According to DFT-r2SCAN, CrGaAl (space group P42/mmc) has an absorption of a small sphere in water (400 to 700 nm) of 7.5 μm²/μm³ and an absorption of a small sphere in water (700 to 1350 nm) of 3.9 μm²/μm³.

According to DFT-r2SCAN, MoGa (space group P4/nmm) has a mean Bader charge (Mo) of 0.09 e and a mean Bader charge (Ga) of -0.09 e.